First-principles data

According to r2SCAN+rVV10, the (010) facet of Ni2PtB (space group Cmcm, no. 63) (slab thickness = 8.3 Å) has a work function of 5.32 eV.
According to PBEsol, the (100) surface of Mn2Fe5Co (space group I4mm) (7.9 Å film) has a work function of 4.94 eV.
According to r2SCAN, the (110) surface of MgSc2Ni (space group P4/mmm) (4.5 Å film) has a work function of 3.36 eV.
According to HISS, the (0001) facet of Cu3YMg3 (space group P63/m, no. 176) (slab thickness = 6.5 Å) has a work function of 3.64 eV.
At the r2SCAN level, the (110) surface of NbO (space group Pm-3m) (3.9 Å film) shows a work function of 3.06 eV.
According to r2SCAN, a Bi-for-Ge substitution (BiGe) in a sheet of TaGeTe4 (1/6 substitution) (remark: doubtful: the cells may differ in a second way, such as a distortion that only some of them made, so their differences needn't come from the stated change) has a work function of 4.68 eV.
At the r2SCAN level, the (110) facet of Ga5AgMg4 (space group P4/mmm, no. 123) (slab thickness = 8.4 Å) shows a work function of 3.92 eV.
At the r2SCAN level, a thin (010)-oriented layer of Rh3Mn2Ge (slab thickness of about 13 Å, indexed in the ordered cell, Mn atoms nearest the surface replaced with Re) (remark: doubtful) shows a work function of 4.90 eV.
According to PBEsol, the (001) surface of V3WCr (space group C2/m) (11.7 Å film) has a work function of 3.86 eV.
At the HSE06 level, a thin (110)-oriented layer of Zn4AgLa5 (t ≈ 8 Å, outermost Ag atoms replaced with Au) shows a work function of 3.13 eV.
According to HSE06, the (110) facet of ZrHf3C4 (space group P4/mmm, no. 123) (slab thickness = 9.2 Å) has a work function of 4.09 eV.
At the mBEEF level, the (101) surface of CaFeC (space group P4/nmm) (12.6 Å film) shows a work function of 3.83 eV.